NbTiZrN3 (Imm2, orthorhombic)
functional: SevenNet-0 (machine-learned potential)
isotropic shear modulus μ (Hill approximation): 92.47 GPa
E_VRH: 250.1 GPa
ν_H: 0.352
longitudinal wave velocity of the polycrystalline aggregate: 7.689 km/s
transverse acoustic velocity v_T in polycrystalline form: 3.670 km/s
Debye temperature from elastic constants: 551.8 K

wurtzite MgS
functional: GGA-PBEsol
isotropic shear modulus μ (Hill approximation): 17.84 GPa
E_VRH: 48.56 GPa
stiffness matrix element C11: 85.17 GPa
stiffness matrix element C12: 50.40 GPa
stiffness matrix element C13: 44.15 GPa
stiffness matrix element C33: 78.07 GPa